ωB97M-V/SMD//B3LYP-D4 gives the intermediate in the aqueous cleavage of the Si-Cl bond of SiCl2(OH)-Cl by OH⁻ (3 further explicit waters, etchant at 1 mol/L, associative path; at this point: adduct) a Si–Cl(leaving group) Wiberg bond index of 0.74, an IAO-derived charge of the silicon center of 1.39 e and a partial charge on the leaving chlorine from intrinsic atomic orbital analysis of -0.42 e.
B2GP-PLYP-D3(BJ)//ωB97X-D3(BJ) predicts that dissociative electron attachment to gas-phase CI3 yielding I⁻ and CI2 (remark: not checked against measurements) has a thermodynamic threshold (T = 0 K) of -0.92 eV.
ωB97M-V//r²SCAN+rVV10 gives Hf(NEt2)4 adsorbed on amorphous SiO2 with 2.1 OSiMe3 and 2.1 OH per nm² (non-dissociative adsorption, θ = 0.69 nm⁻²) (remark: not checked against measurements; one small patch, and a learned potential made the glass; the surface is metastable, as it has a lower form) an energy of adsorption, negative when adsorption is favorable of -1.13 eV.
rev-vdW-DF2//r²SCAN+rVV10 predicts that the reaction [O]* + Mo(CO)6 → [O]Mo(CO)5* + CO at a full inhibitor layer of CF3COOH (bound by CF3COOH → C2OF3* + O* + ½ H2; 3.9 per nm²), less one molecule per cell, on clean (110) facet of Mo (simulation cell cross-section 1.54 nm²) (remark: not checked against measurements) has an E(adsorbed products) − E(separated reactants) of 0.27 eV and an overall energy change of reaction from isolated reactants to isolated products of 0.80 eV.
r²SCAN+rVV10 predicts that the band of the skeletal bend at N bonded to two C and Si (mixed with the motion of the slab's own bonds; one mode per cell) at the reacting site after the step Si-H* + Hf(NEtMe)4 → Si-NEtMe* + HfH(NEtMe)3 on dimerized Si(100) slab (2×1 reconstruction, one terminal H per dimer atom) (supercell cross-section 1.2 nm²) (remark: the product may have lower forms; less sure, as it couples to atoms that were held) has an assigned motion's contribution to the vibrational band of 19 %.
HSE06-D3(BJ)//r²SCAN+rVV10 gives the reaction Ni* + 2 Cl* + 2 PF3(g) → Ni vacancy + NiCl2(PF3)2(g) at a top Ni atom (originally bonded to 5 Cl) on (10-14) NiCl2 (1.44 nm^2 surface supercell) (remark: not checked against measurements) a net reaction energy per atom removed of 1.90 eV.
r2SCAN gives an O atom (bonded to 3 In and 1 Ga; 3.65 Å from the defect) at an O vacancy (charge 0; the missing O was bonded to 1 In and 3 Zn; nearest metals In at 1.6 Å, Zn at 1.8 Å, Zn at 2.2 Å, Zn at 2.6 Å and In at 3.2 Å) in a-InGaZnO4 (remark: such values missed their lab check; a learned potential made the glass; the sign means little, as η is near 1) a ¹⁷O NMR quadrupolar coupling parameter C_Q of -1.73 MHz and an EFG tensor asymmetry of 0.92.
optB86b-vdW predicts that single-layer GaS covered by an antiparallel HfS2 monolayer in the AbbA BaC arrangement (stacking sequence read from the bottom up, capital letters denote anions, lattice-matched by strain) (remark: not checked against measurements; sensitive to the choice of valence shells) has a distance from the top atomic plane of the lower layer to the bottom atomic plane of the upper layer of 3.118 Å.
PBEsol on r²SCAN geometries gives one excess Ru atom in organosilicate low-k dielectric (SiCOH) with 1/4 of bridges as CH2 (q = 0, mean over supercells) (remark: not checked against measurements; the glass is a bond-switching model) a ΔE‡ for 10 Å migration from the lowest-energy site of 1.83 eV.
HSE06 on r²SCAN geometries predicts that bulk InP (F-43m) in which 3.12% of the phosphorus sites are occupied by bismuth (impurity density 6.1×10²⁰ cm⁻³) (neutral dopants in a periodic supercell, lattice constants fixed at the undoped r2SCAN+rVV10 values, without SOC) (remark: not checked against measurements) has a folding-corrected conduction band slope dE/dk relative to the undoped band's, at the energy one electron per dopant would fill up to of 1.01, a Bloch character of the unfolded conduction band at the filling level for one electron per dopant atom of 97 %, a Bi contribution to the conduction band at the energy reached by filling it with one electron per dopant of 0.8 % and a projected weight of the undoped conduction band on the atom to be replaced, at the level one electron per dopant would reach of 1.3 %.
PBE0-D3(BJ)/SMD//B3LYP-D4 with 12 explicit outer waters gives the ligand exchange [Ta(C2H3O2)(OH)4(H2O)] + C2H4O2 → [Ta(C2H3O2)2(OH)3] + 2 H2O in water (ligand, in any protonation state: acetate) (remark: not checked against measurements, and ωB97M-V/SMD's mean absolute error on binding constants is 1.8 log units) a log K at 25 °C of -2.5.
detailed balance with unit sticking on RPBE//rev-vdW-DF2 gives MoF5 adsorbed on the (110) facet of Mo5Si3 with Si as the terminating layer (remark: the same calculation in rev-vdW-DF2 missed its lab check on binding energies; some starts fell apart, so it may be short-lived) a log10(kd/s⁻¹) for desorption at 200 °C of 7.4, a log10(kd/s⁻¹) for desorption at 300 °C of 9.4 and a log10(kd/s⁻¹) for desorption at 400 °C of 10.8.
RPBE//rev-vdW-DF2 gives the surface reaction cyclo[C(CCH2)CCCHCH]* → CH2CC(C)CHCHC* over the Ni/Si-terminated (111) plane of NiSi (remark: not checked against measurements) a reaction energy with each species adsorbed separately of 1.26 eV.
HSE06-D3(BJ)//r²SCAN+rVV10 predicts that the reaction C4H12NOSi* + H* → C4H13NOSi at a full inhibitor layer of bis(dimethylamino)dimethylsilane (bound by SiMe2(NMe2)2 + H* → SiC4H12N* + C2H7N; 2.0 per nm²) on OH-terminated amorphous TiO2 (4.1 OH nm⁻²) (simulation cell cross-section 1.46 nm²) (remark: r2SCAN+rVV10 missed its lab check on layers' densities and losses; a higher saddle may lie on the way; one patch of a glass that a learned potential made) has a kinetic barrier of 0.87 eV.
PBEsol gives polar orthorhombic (Pca21) HfO2 ((111) film at -3% in-plane biaxial strain, single-domain switching, polar and nonpolar (spacer) layers trading places) (remark: the same calculation in r2SCAN+rVV10 missed its lab check; real films switch at far lower fields) a forward intrinsic coercive field (maximum-slope estimate from the switching path) of 12.6 MV/cm and an intrinsic switching field from the maximum slope of the energy path, backward of 15.0 MV/cm.
PBE0-D3(BJ)//ωB97X-D3(BJ) predicts that the gas-phase protolysis Ru(EtCp)(dmpd) + HCl → Ru(dmpd)Cl + EtCpH (EtCpH: 1-ethylcyclopentadiene, dmpd: 2,4-dimethylpentadienyl) (remark: the same calculation in ωB97M-V missed its lab check on transition metals' reaction enthalpies) has a ΔrH(298 K) of 143.9 kJ/mol.